Simulation summary

At the SevenNet-l3i5 (machine-learned potential) level, rhombohedral FeMnO6Ti2 in R3, rhombohedral shows an average volume per atom of 11 Å^3/atom. At the HSEsol level, Sc5BN6 in P3m1 shows a calculated Eg^dir of 3.011 eV. According to TPSS, monoclinic O4SiSn in Pc, monoclinic (-2% biaxial strain parallel to (001)) (remark: doubtful) has a harmonic mean of the directional hole effective masses of 5.088 m_0. At the PBEsol level, monoclinic Ge5Si4Sn in Cm, monoclinic (+1.5% axial strain along [010] at fixed cross-section) shows a calculated Eg^dir of 0.551 eV. According to PBEsol, tetragonal O6Sr2TeZn in I4/m, tetragonal has a conduction-band effective mass of 0.35 m_0. According to WC, orthorhombic O2Si in Ima2, orthorhombic (+1% biaxial strain parallel to (001)) (remark: doubtful) has a harmonic mean of the directional hole effective masses of 3.485 m_0. According to PBE, orthorhombic Al2InP3 in Imm2, orthorhombic has an average volume per atom of 23 Å^3/atom. At the SevenNet-0 (machine-learned potential) level, tetragonal Fe in I4/mmm, tetragonal (+1.12% shear deformation between [110] and [001]) (remark: doubtful) shows a strain energy per atom of 0.590 meV atom⁻¹ and a shear stress of 1.574 GPa. According to revPBE, hexagonal N2PdTi in P63/mmc, hexagonal (remark: doubtful) has a DOS within ~0.2 eV of EF of 0.411 states/eV per atom. At the WC level, Ba2TiRuO6 in P4/mmm (-1.5% biaxial strain in the (001) plane, other dimensions held) (remark: doubtful) shows a magnetization M of 0.0 μB per atom. At the optB88-vdW level, trigonal S4TiZr in P-3m1, trigonal shows an elastic constant C33 of 45.69 GPa, an elastic constant C44 of 12.34 GPa and a polycrystalline Poisson's ratio ν (Hill average) of 0.228. According to MACE-MPA-0 (machine-learned potential), Pd3NiGe2Si2 in Pm has a bulk modulus K of 129 GPa.